With optB88-vdW, we obtain for MoSi3C4 (space group Cm) (remark: doubtful: it includes the strain energy of another functional's geometry) a formation enthalpy of 0.1 eV per atom. With r2SCAN meta-GGA, we obtain for GaW2C (space group R3m) (+1.2% biaxial strain in the (0001) plane) a density of states within about 0.2 eV of the Fermi energy of 0.562 states/eV per atom, an average electron speed at the Fermi level of 5.063 10⁵ m/s, a strain energy of 1.946 meV atom⁻¹ and an average in-plane normal stress (+ tensile, − compressive) of 2.227 GPa. Calculations on Fe4Y2Si3Ge (space group Amm2) with DFT (PBEsol) yield a longitudinal wave velocity of the polycrystalline aggregate of 6.455 km s⁻¹, a v_t (polycrystal) of 3.639 km s⁻¹ and a Θ_D (elastic) of 491.9 K. In the lab, SrSnO3 (Pnma) shows an optical gap of 3.88 eV (298 K, direct allowed, undoped sample, UV-visible absorption). Calculations on SrSnO3 (space group Cmcm) (-1.6% uniaxial strain along [100]) with HISS yield a calculated band-gap energy of 5.2 eV.